Computed values

crystal, space group, theory, E − E(Imma ordering) [meV/atom]
tetragonal MgO2Sn, #99, LDA, 24.04
orthorhombic MoNTi, #43, PET-OMat-S (machine-learned potential), -16.90